DFT results

wurtzite ZnO with Cd on 8.33% of the cation sites, (0001) film at +3% biaxial strain, one quasi-random Zn44Cd4O48 cell, single domain / DFT-LDA (remark: the same calculation in r2SCAN+rVV10 missed its lab check) / piezoelectric constant d33,f of a clamped film (along its normal) 11.34 pm/V
HfO2 (polar orthorhombic Pca2₁) doped with Ba on 6.25% of the cation sublattice and charge-balanced by vacancies on 3.12% of O sites, (111)-oriented film, ε = +2% (biaxial), one Hf30Ba2O62 special quasirandom structure, monodomain, x1 along the long cell axis, x3 along P referenced to fluorite / r2SCAN+rVV10 (remark: not checked against measurements; functionals disagree widely) / piezoelectric constant d33,f of a clamped film (along its normal) 2.96 pm/V